Simulation summary

rhombohedral SnAs$_2$P$_2$I$_2$ (#160) by PBE+D3(BJ) → density 5.625 g/cm³, mean distance to the nearest neighbour 2.717 Å, lattice constant a 3.908 Å, lattice constant c 39.12 Å, mean distance from the As site to its first shell of neighbours 2.792 Å
hexagonal TiSiC$_2$ (#186) by DFT (PBE) → density 3.500 g/cm³, mean distance to the nearest neighbour 1.928 Å, lattice constant a 3.242 Å, lattice constant c 10.42 Å, mean distance from the Ti site to its 4 nearest neighbours 2.020 Å
orthorhombic YScAl$_2$O$_6$ (#44) by DFT (PBEsol) → density 4.816 g/cm³, mean distance to the nearest neighbour 1.934 Å, lattice constant a 5.168 Å, lattice constant b 7.380 Å, lattice constant c 5.131 Å, mean distance from the Y site to its 5 nearest neighbours 2.278 Å
Na2Li2OS (R3m) by DFT (PBEsol) → density 1.953 g/cm³, mean distance to the nearest neighbour 2.274 Å, lattice constant a 4.102 Å, lattice constant c 18.88 Å, mean distance from the S site to its 8 nearest neighbours 2.579 Å
rhombohedral Mg$_2$SSe (#166) by DFT (PBEsol) → density 3.533 g/cm³, mean distance to the nearest neighbour 2.640 Å, lattice constant a 3.757 Å, lattice constant c 18.41 Å, mean distance from the Mg site to its 6 nearest neighbours 2.657 Å
cubic FeGa (#221) by DFT (PBEsol) → density 8.965 g/cm³, mean distance to the nearest neighbour 2.472 Å, lattice constant a 2.854 Å, mean distance from the Fe site to its 8 nearest neighbours 2.472 Å
monoclinic InB$_3$P$_2$Sb$_2$ (#6) by DFT (PBE) → density 5.182 g/cm³, mean distance to the nearest neighbour 2.076 Å, lattice constant a 5.439 Å, lattice constant b 3.351 Å, lattice constant c 8.403 Å, β of the conventional cell 108.7 °
cubic YGa$_3$ (#221) by DFT (PBE) → density 6.308 g/cm³, mean distance to the nearest neighbour 3.027 Å, lattice constant a 4.281 Å, mean distance from the Ga site to its 12 nearest neighbours 3.027 Å
trigonal MoPt$_2$Ni$_2$Si$_4$ (#156) by DFT (PBE) → density 8.653 g/cm³, mean distance to the nearest neighbour 2.389 Å, lattice constant a 3.974 Å, lattice constant c 10.05 Å, mean distance from the Mo site to its 8 nearest neighbours 2.572 Å
trigonal Re$_2$Mo$_2$SSe$_7$ (#156) by PBE+D3(BJ) → density 8.356 g/cm³, mean distance to the nearest neighbour 2.507 Å, lattice constant a 3.232 Å, lattice constant c 25.24 Å, mean distance from the Re site to its 6 nearest neighbours 2.530 Å
tetragonal Pb$_2$SbTaO$_6$ (#123) by DFT (r2SCAN) → density 9.446 g/cm³, mean distance to the nearest neighbour 2.202 Å, lattice constant a 4.133 Å, lattice constant c 8.366 Å, mean distance from the Pb site to its 12 nearest neighbours 2.937 Å
rhombohedral CdHgS$_2$ (#160) by DFT (PBE) → density 5.896 g/cm³, mean distance to the nearest neighbour 2.579 Å, lattice constant a 4.223 Å, lattice constant c 20.63 Å, mean distance from the S site to its 4 nearest neighbours 2.584 Å
tetragonal BaSrTa$_2$O$_6$ (#123) by DFT (PBE) → density 8.273 g/cm³, mean distance to the nearest neighbour 2.207 Å, lattice constant a 4.093 Å, lattice constant c 8.182 Å, mean distance from the Ta site to its 6 nearest neighbours 2.046 Å
cubic CoAgAl (#216) by DFT (r2SCAN) (remark: not the ground state) → density 6.179 g/cm³, mean distance to the nearest neighbour 2.567 Å, lattice constant a 5.928 Å, mean distance from the Ag site to its 8 nearest neighbours 2.567 Å
rock-salt AlP by DFT (r2SCAN) → density 3.003 g/cm³, mean distance to the nearest neighbour 2.521 Å, lattice constant a 5.042 Å, shortest distance from Al to another atom 2.521 Å [measured: AlP (zincblende, F-43m): density 2.42 g/cm³ (298 K)]
IrNiSi4 (R-3m) by DFT (PBEsol) → density 7.097 g/cm³, mean distance to the nearest neighbour 2.363 Å, lattice constant a 3.916 Å, lattice constant c 19.20 Å, mean distance from the Ir site to its 8 nearest neighbours 2.430 Å
tetragonal Mo$_9$PtCoCu (#99) by DFT (PBEsol) → density 11.30 g/cm³, mean distance to the nearest neighbour 2.705 Å, lattice constant a 3.883 Å, lattice constant c 11.51 Å, mean distance from the Co site to its 12 nearest neighbours 2.706 Å
orthorhombic Ti$_2$CSi (#59) by DFT (r2SCAN) → density 4.255 g/cm³, mean distance to the nearest neighbour 2.190 Å, lattice constant a 3.003 Å, lattice constant b 4.845 Å, lattice constant c 7.287 Å, mean distance from the Ti site to its first shell of neighbours 2.308 Å
rhombohedral PbZnI$_4$ (#166) by PBE+D3(BJ) → density 6.002 g/cm³, mean distance to the nearest neighbour 3.049 Å, lattice constant a 4.223 Å, lattice constant c 41.94 Å, mean distance from the Zn site to its 6 nearest neighbours 2.897 Å
orthorhombic SiGe (#44) by DFT (PBEsol) → density 3.930 g/cm³, mean distance to the nearest neighbour 2.389 Å, lattice constant a 3.924 Å, lattice constant b 3.924 Å, lattice constant c 27.63 Å, mean distance from the Si site to its 4 nearest neighbours 2.386 Å
monoclinic Cd$_6$Se$_3$TeS$_2$ (#3) by DFT (r2SCAN) → density 6.015 g/cm³, mean distance to the nearest neighbour 2.630 Å, lattice constant a 7.386 Å, lattice constant b 4.177 Å, lattice constant c 9.871 Å, β of the conventional cell 90.15 °
NbSiC2 (R3m) by DFT (PBEsol) → density 4.958 g/cm³, mean distance to the nearest neighbour 1.954 Å, lattice constant a 3.185 Å, lattice constant c 16.59 Å, mean distance from the Nb site to its 4 nearest neighbours 2.073 Å
tetragonal ZrCrN$_2$ (#123) by DFT (PBE) → density 6.525 g/cm³, mean distance to the nearest neighbour 2.203 Å, lattice constant a 3.145 Å, lattice constant c 4.406 Å, mean distance from the Cr site to its 6 nearest neighbours 2.217 Å
NiO (P42/mnm) by DFT (PBE) → density 5.201 g/cm³, mean distance to the nearest neighbour 1.919 Å, lattice constant a 5.551 Å, lattice constant c 3.096 Å, mean distance from the Ni site to its 4 nearest neighbours 1.946 Å [measured: NiO (cubic, Fm-3m): density 6.67 g/cm³ (298 K)]